Calculated properties

PBEsol ΔSCF on r²SCAN+rVV10 geometries predicts that a C atom (in C9H24HfN3; bonded to 2 H, N and C; one of 3 alike) of the adsorbed product of the step O-H* + Hf(NEtMe)4 → O-Hf(NEtMe)3* + HNEtMe on α-cristobalite SiO2(101) slab with single (Q3) silanols at a coverage of 4.9 nm⁻² (adsorbate coverage of 0.61 per nm²) (remark: not checked against measurements; the product may have lower forms) has a C 1s chemical shift referenced to the carbon atom bonded to 2 H, N and C in the free tetrakis(ethylmethylamido)hafnium molecule of -0.02 eV.